Simulation summary

Within r2SCAN meta-GGA, Sc<sub>2</sub>HfRh<sub>5</sub>B<sub>2</sub> (P4/mbm) is found to have a mean Bader basin volume (Sc) of 10.1 Å³, a mean Bader basin volume (Hf) of 12.6 Å³, a mean Bader basin volume (Rh) of 18.2 Å³ and a mean Bader basin volume (B) of 7.9 Å³. Mo<sub>2</sub>TeS<sub>3</sub> (P3m1) was studied in r2SCAN+rVV10, where its mean Bader basin volume (Mo) equals 13.3 Å³, its mean Bader basin volume (Te) equals 26.5 Å³ and its mean Bader basin volume (S) equals 21.7 Å³.